{"compound": "amorphous Ga-Zn oxide (Ga:Zn = 1:5)", "system": "Zn atom (bonded to 4 O; 2.63 Å from the defect) at an O vacancy with one H 2.3 Å away (charge -1; as H on metal; the missing O was bonded to 1 Ga and 3 Zn; the metals nearest to the vacant site are Zn at 1.3 Å, Ga at 1.5 Å, Zn at 2.0 Å, Zn at 2.4 Å and Zn at 3.5 Å)", "method": "LAK on r²SCAN geometries", "remark": "such values missed their lab check; a learned potential made the glass; metals trap two of the electrons, and in HSE06 such forms are almost never as stable as charge +1; the sign means little, as η is near 1", "zinc-67 quadrupolar coupling C_Q [MHz]": -17.3}
{"compound": "Ta-doped cubic SrTiO3 (Pm-3m) with 12.5% of the Ti sites substituted (2.1×10²¹ cm⁻³)", "system": "periodic dopants in charge state q = 0, undoped lattice parameters from r2SCAN, w/o SOC", "method": "HSE06 on r²SCAN geometries", "remark": "not checked against measurements; forms that distort the whole host were lower", "band velocity at the Fermi surface normalized to the undoped band's (corrected for the dopant array's band folding)": 1.07, "unfolded spectral weight at the Fermi wave vector kF [%]": 98, "Ta character of the band at the Fermi surface [%]": 7.1, "contribution of the replaced host atom to the band at the Fermi surface before doping [%]": 12}
{"compound": "magnesium monoxide", "system": "fluorine–vacancy pair moving on the oxygen sublattice, path: the lowest for long-range travel, charge +3", "method": "DFT-PBEsol", "remark": "the pair may not be bound; not checked against measurements", "migration energy barrier [eV]": 1.52, "ΔVm (> 0 if the migration barrier rises under compression) [Å3]": 5.9, "dE_m/dε for in-plane biaxial strain, (001) plane (ε > 0 in tension, min. over orientations) [meV/%]": -83, "dE_m/dε for in-plane biaxial strain, (001) plane (ε > 0 in tension, max. over orientations) [meV/%]": -75, "min. dE_m/dε over orientations (uniaxial stress ∥ [110], tensile ε > 0) [meV/%]": -112, "largest (most positive) strain coefficient of the migration energy among orientations, under uniaxial tension along [110] [meV/%]": 42}
{"compound": "alpha-cristobalite SiO2 (101) surface carrying 4.9 × 10¹⁴ single silanols/cm²", "system": "band of the O-H stretch of weakly hydrogen-bonded OH bonded to Si (one mode per cell) at the reacting site after the step O-HfCl3* + H2Se → O-HfCl2(SeH)* + HCl (earlier: HfCl4 binds at O-H and loses Cl as HCl), 1.6 nm² surface cell", "method": "rev-vdW-DF2", "remark": "such values missed their lab check in r2SCAN+rVV10; the product may have lower forms", "vibrational frequency in the harmonic approximation [cm-1]": 3266}
{"compound": "V-doped (10-12)[1-210] symmetric tilt GB in hcp Ru", "system": "solute concentration at the boundary of 1 atom/0.69 nm²", "method": "RPBE", "remark": "only its sign in r2SCAN was checked against measurements", "Rice-Wang change in work of separation per solute atom, solute left in its as-cleaved position (negative if embrittling) [eV]": 0.28}
{"compound": "reaction Ti(CH3)2Cp2(g) + 2 SiH4(g) → TiSi2(s) + 4 C2H2(g) + 4 CH4(g)", "method": "CCSD(T) with measured sublimation enthalpies and rev-vdW-DF2's formation energy of the solid", "reaction enthalpy at 298 K [eV]": 3.70}
{"compound": "H3O⁺-assisted cleavage of the Si–N bond of SiF3-NHSiF3 (a Si3N4 model cluster) by HF in water", "system": "extra explicit H2O: 3, etchant: 1 mol/L, preassociated, mechanism: associative", "method": "LC-ωPBE-D3(BJ)/SMD//B3LYP-D4", "remark": "this method missed its lab check", "ΔG(separated reactants → reactant complex) at 25 °C [kJ mol⁻¹]": 33.3, "Gibbs free energy of the first intermediate (adduct) relative to the separated reactants at 25 °C [kJ mol⁻¹]": 13.2, "G(TS2) − G(separated reactants) for H transfer at 25 °C [kJ mol⁻¹]": 25.4, "ΔG of the second intermediate vs. separated reactants (adduct, 25 °C) [kJ mol⁻¹]": 0.4, "ΔG(separated reactants → Si-N cleavage TS3) at 25 °C [kJ mol⁻¹]": 14.1}
{"compound": "the reaction cyclo[CCHCH2CHCHCHCHCH]* → cyclo[CCCH2CHCHCHCHCH]* + H* on Rh(100)", "method": "r²SCAN+rVV10//rev-vdW-DF2", "remark": "not checked against measurements", "reaction energy at infinite separation of the adsorbed species [eV]": -0.19}
{"compound": "gaseous ZrS", "system": "name: zirconium monosulfide", "method": "G0W0@ωB97X-D3(BJ)//ωB97X-D3(BJ)", "remark": "not checked against measurements; a ground state's spin is unsure; spin-contaminated", "negative of the energy of occupied level 1 relative to vacuum, counted from the highest, degenerate levels grouped [eV]": 7.0, "negative of the energy of occupied level 2 relative to vacuum, counted from the highest, degenerate levels grouped [eV]": 9.4, "negative of the energy of occupied level 3 relative to vacuum, counted from the highest, degenerate levels grouped [eV]": 9.9, "negative of the energy of occupied level 4 relative to vacuum, counted from the highest, degenerate levels grouped [eV]": 19.2, "negative of the energy of occupied level 5 relative to vacuum, counted from the highest, degenerate levels grouped [eV]": 37.2}
{"compound": "a free-standing (-111) film of 6 cation layers cut from monoclinic (P21/c) ZrO2", "system": "with 2 H2O taken up on each face, doped with 2 Gd for Zr and 1 O vacancy per 44 Å² cell, dopants in the middle layers", "method": "r²SCAN+rVV10", "remark": "not checked against measurements; sensitive to the arrangement of H; the k-mesh can miss a band edge; 4f levels left out", "ionization potential (IP) at the face with the higher vacuum level [eV]": 6.66, "ionisation potential referenced to the lower of the two faces' vacuum levels [eV]": 6.18, "electron affinity (E_vac − EC), higher-E_vac face [eV]": 2.78, "electron affinity (E_vac − EC), lower-E_vac surface [eV]": 2.30, "calculated bandgap (counting any surface states) [eV]": 3.9}
{"compound": "single Ru atom adsorbed on Au(111) at a biaxial strain of −1.5%", "method": "r²SCAN+rVV10", "remark": "not checked against measurements", "lowest hopping diffusion barrier [eV]": 0.053}
{"compound": "monoclinic zirconium(IV) oxide", "space_group": "P21/c", "system": "palladium on the zirconium site, charge +1, spin 1/2, about C1 symmetry, nucleus: O with 1 Pd at 1.97 Å and 3 Zr at 2.18 to 2.32 Å, 3.97 Å from the atom with the most spin", "method": "DD-PBE0 on HSE06 geometries", "remark": "a lower, rearranged state exists", "isotropic hyperfine parameter a for ¹⁷O [MHz]": 3.96, "anisotropic ¹⁷O hyperfine coupling constant b (A∥ = a + 2b) [MHz]": 2.93, "quadrupolar coupling constant χ of oxygen-17 [MHz]": -7.16, "Voronoi atomic spin population ρ [electrons]": -0.007}
{"compound": "oxygen interstitial near the interface between monoclinic HfO2(001) and amorphous SiO2", "system": "2.1 Å into the monoclinic HfO2 from interface 1, bonded to 1 O at charge +2, bonded to 1 Hf + 2 Si at charge -2", "method": "DFT-HSE06", "remark": "one site in one model; a metastable level; includes a wider rearrangement of the stack; the defect moves or rebonds away from this site; its depth differs with its charge; this method missed its lab check", "(+2/+1) charge transition level above the VBM of monoclinic HfO2 [eV]": 2.52, "ε(+2/+1) below the conduction band minimum of monoclinic HfO2 [eV]": 3.17, "Et − Ev (+2/+1), a-SiO2 [eV]": 3.06, "trap depth below the conduction band of amorphous SiO2, +2/+1 transition [eV]": 4.41}
{"compound": "otherwise adsorbate-free AlAs(110) surface", "system": "reaction Ga(C2H5)2* → GaC2H5* + H* + C2H4(g) (β-hydride elimination; the group's β H atom goes to a surface Al atom that is three or more bonds from its site) at two bonded surface atoms (Al-H and As-Ga(C2H5)2), 1.36 nm² supercell", "method": "HSE06-D3(BJ)//r²SCAN+rVV10", "remark": "not checked against measurements", "reaction energy to the separated products [eV]": 1.50, "ΔE_rxn (adsorbed products, before desorption) [eV]": 0.84, "desorption energy E_des (gaseous product) [eV]": 0.66}
{"compound": "amorphous Ga-Zn mixed oxide with a molar Ga-to-Zn ratio of 2:1", "system": "Zn atom (bonded to 3 O; 3.04 Å from the defect) at interstitial H (charge +1; as a hydroxyl; nearest metals Ga at 2.3 Å, Ga at 2.4 Å, Ga at 2.6 Å, Zn at 2.6 Å and Zn at 3.0 Å)", "method": "DFT-r2SCAN", "remark": "such values missed their lab check; a learned potential made the glass", "zinc-67 quadrupolar coupling C_Q [MHz]": 48.1, "electric field gradient asymmetry parameter": 0.65}
{"compound": "TiN(111), with a full layer of NH in the places of the next N", "system": "Si atom (in ClH2Si; bonded to 2 H and Cl, and to N of the surface) of the adsorbed product of the step N-H* + SiH2Cl2 → N-SiH2Cl* + HCl, coverage 1.08 per nm²", "method": "RPBE ΔSCF on r²SCAN+rVV10 geometries", "remark": "its lab check passed, but had no case like this; an idealized termination; the product may have lower forms", "BE(Si 2p3/2) relative to the Fermi edge with single-line experimental calibration [eV]": 101.54}
{"compound": "amorphous In-Ga mixed oxide with a molar In-to-Ga ratio of 1:2", "system": "O atom (bonded to 4 In; 3.46 Å from the defect) at an O vacancy holding one H (charge -1; as H on metal; the missing O was bonded to 2 In and 2 Ga; nearest metals In at 1.8 Å, Ga at 2.0 Å, In at 2.1 Å, Ga at 2.5 Å and Ga at 3.7 Å)", "method": "HSE06 on r²SCAN geometries", "remark": "such values missed their lab check; a learned potential made the glass; metals trap two of the electrons, and in HSE06 such forms are almost never as stable as charge +1", "nuclear quadrupole coupling constant C_Q of ¹⁷O [MHz]": -3.45}
{"compound": "clean (001) surface of InAs in the β2(2×4) structure", "system": "reaction Ga(CH3)3(g) → Ga(CH3)2* + CH3* (dissociative adsorption; Ga(CH3)2 goes to the As atom and CH3 to the In atom) at a threefold atom at the trench's edge and the dimer atom that it bears (bare In and bare As), 2.96 nm² supercell", "method": "RPBE//r²SCAN+rVV10", "remark": "not checked against measurements", "E_ads before reaction (negative = bound) [eV]": 0.25, "energy of the product relative to the separated reactants [eV]": -0.15}
{"compound": "amorphous Al2O3 film with TaN(001) top and bottom electrodes and 4.8 × 10¹⁴ cm⁻² of extra oxygen", "system": "Al atom (bonded to 4 O at 1.74 to 1.84 Å; 2.0 Å from the defect's centre; 4.0 Å into the amorphous Al2O3 from the electrode's outer plane) at an O vacancy (2.0 Å into the amorphous Al2O3 from the electrode's outer plane) in a stack", "method": "r²SCAN ΔSCF", "remark": "atoms' shifts narrowly missed their lab check; one small model of the interface; the stack has a lower, rebuilt form; includes a wider rearrangement of the stack; the frozen core made Al's shifts 12% off in test molecules", "change in the same atom's Al 2p binding energy on introducing the defect [eV]": -0.15}
{"compound": "monoclinic HfO2(-111) bearing 2.3 terminal OH and 2.3 bridging OH per nm² (hydroxylated)", "system": "reaction O-H* + NbCl5 → O-NbCl4* + HCl (first ligand exchange), cell area 1.31 nm²", "method": "r²SCAN+rVV10", "vacuum-aligned highest occupied eigenvalue of the initial slab [eV]": -7.02, "lowest unoccupied orbital energy of the unreacted slab on the vacuum scale [eV]": -2.18}
{"compound": "cubic boron nitride", "system": "magnesium on the boron site complexed with a nitrogen monovacancy, charge -1, spin 1/2, about Cs symmetry, nucleus: Mg with 3 N at 1.93 to 1.95 Å, part of the defect, 2.28 Å from the atom with the most spin", "method": "PBEsol on HSE06 geometries", "remark": "the isotropic part lacks core polarization", "isotropic part of the ²⁵Mg hyperfine tensor [MHz]": -1.50, "²⁵Mg axial hyperfine parameter b (A∥ = a + 2b) [MHz]": -2.82}
{"compound": "beta-trisilicon tetranitride", "space_group": "P63/m", "system": "aluminum on the silicon site complexed with a nitrogen monovacancy, N sublattice position coordinated by 3 Si atoms, mean separation 1.73 Å, total spin magnetization 0 μB (charge state 0), 1 μB (charge state -1)", "method": "DD-r²SCAN", "remark": "such values missed their lab check", "Franck–Condon energy EFC in final charge state 0, from the ground-state geometry of initial charge state -1 [eV]": 1.09, "dimensionless Huang–Rhys coupling constant S for the defect relaxing in charge state 0 from its charge -1 geometry": 31, "1D effective phonon energy ħΩ, charge 0, 0/-1 CCD [meV]": 31, "Franck–Condon energy EFC in final charge state -1, from the ground-state geometry of initial charge state 0 [eV]": 1.21, "dimensionless Huang–Rhys coupling constant S for the defect relaxing in charge state -1 from its charge 0 geometry": 28, "1D effective phonon energy ħΩ, charge -1, 0/-1 CCD [meV]": 38}
{"compound": "HI/Ir(111) with 1.9 EtCp nm⁻² preadsorbed", "system": "supercell area of 1.61 nm²", "method": "optB88-vdW//rev-vdW-DF2", "remark": "the same calculation in rev-vdW-DF2 missed its lab check on clean surfaces", "E_ads (negative if bound) [eV]": -0.54}
{"compound": "otherwise adsorbate-free InP(110) surface", "system": "reaction SH* → S* + H* (decomposition of an adsorbed fragment; the group's H moves to a surface P atom that is three or more bonds from its site, and its S atom bonds to a surface In atom that is two bonds from its site) at two bonded surface atoms (In-SH and P-H), 1.47 nm² supercell", "method": "r²SCAN+rVV10", "zero-point-energy correction to the energy barrier from the initial state of the path [eV]": -0.07, "ZPE correction to the reaction energy [eV]": 0.00}
{"compound": "Al impurity replacing Hf at the 180° DW on (010) in the polar o-phase (Pca2_1) of HfO2", "system": "tetragonal-preserving, in-register wall, -1% biaxial strain normal to the polar direction, q=-1, defect at (0, 0, 0) in non-polar parent coordinates, wall area per defect 53 Å², wall migration with each O confined to its cation tetrahedron", "method": "PBEsol on r²SCAN+rVV10 geometries", "remark": "not checked against measurements; the wall slides freely from some places; uncorrected for its images' field, which can attract the wall", "highest overall energy barrier for domain-wall motion past the defect in the easier direction [eV]": 0.429, "maximum cumulative energy rise as the domain wall passes the defect, harder direction [eV]": 0.429}
{"compound": "amorphous In-Ga mixed oxide with a molar In-to-Ga ratio of 3:1", "system": "O atom (bonded to 3 In and 1 Ga; 3.41 Å from the defect) at interstitial H (charge +1; as a hydroxyl; nearest metals Ga at 2.5 Å, In at 2.5 Å, In at 2.6 Å, In at 2.6 Å and In at 3.1 Å)", "method": "DFT-r2SCAN", "remark": "not checked against measurements; a learned potential made the glass; without the cell's charged background, about 0.2 eV higher per unit of positive charge; with the core hole its sign may differ", "O 1s BE shift (initial state only) vs. mean O BE of the defect-free film [eV]": 0.22, "initial-state oxygen 1s core-electron binding energy minus that of the same atom without the defect [eV]": 0.11}
{"compound": "amorphous Ga2O3", "system": "O atom (bonded to 3 Ga at 1.84 to 2.00 Å) (the highest in coupling of 3 such), defect-free, quenched sample 6", "method": "DFT-r2SCAN", "remark": "such values missed their lab check; a learned potential made the glass", "nuclear quadrupole coupling constant C_Q of ¹⁷O [MHz]": 6.18, "electric field gradient asymmetry parameter": 0.40}
{"compound": "single Hf atom on freestanding 1H-MoTe2 monolayer with an Te divacancy formed by removing the top and bottom Te atoms of one column", "method": "rev-vdW-DF2 on r²SCAN+rVV10 geometries", "remark": "the same calculation in r2SCAN+rVV10 missed its lab check; the saddle is unconfirmed", "saddle-point energy for passing through, measured from the free-atom limit [eV]": -5.20, "energy relative to an adatom on the pristine sheet at the transition state for passing through [eV]": -3.35}
{"compound": "individual antimony atom on a bare (0001)-oriented alpha-Al2O3 substrate", "method": "HSE06+D3(BJ)//r²SCAN+rVV10", "remark": "not checked against measurements", "Eb of the adatom relative to the free atom (negative = bound) [eV]": -1.185}
{"compound": "nitrogen substituting for oxygen in amorphous gallium zinc oxide with Ga:Zn = 1:1", "system": "in place of an O atom that had two Ga neighbors at 1.85 and 1.89 Å and one Zn neighbor at 1.97 Å", "method": "HSE06 (relaxed in HSE06)", "remark": "a learned potential made the glass; not checked against measurements, and a related check on crystals missed; the RPA puts such levels lower in energy; one site in one model; includes a lasting rearrangement of the glass", "(+/−) charge transition level below the CBM [eV]": 1.68}
{"compound": "bixbyite diindium trioxide", "space_group": "Ia-3", "system": "molybdenum on the indium site complexed with nitrogen on the oxygen site, charge +1, C1 symmetry, local vibrational mode: the 2nd highest of 2, in a phonon gap", "method": "RPBE at r²SCAN's lattice", "remark": "its lab check passed, but had no case like this; may lie within the host's longitudinal optical band", "vibrational frequency in the harmonic approximation [cm-1]": 272}
{"compound": "Si(100)-(2×1), with one Cl on each dimer atom", "system": "etch step (*O)2(*SiCl)SiCl + Cl(g) → (*O)(*SiCl)SiCl2 + *O• (Cl• breaking the Si-O back bond, from the Si side; O inserted in two of its back bonds), 1.18 nm² cell", "method": "HSE06-D3(BJ)//r²SCAN+rVV10", "remark": "this method missed its lab check on barriers; a lower path may exist; any barrier to the etchant's arrival is left out; its electronic state is in doubt; other bonds change too; semilocal DFT tends to lower or remove radicals' barriers; the saddle covers only a later part of the step; the saddle covers only part of the step", "activation energy of the reverse reaction [eV]": 1.33}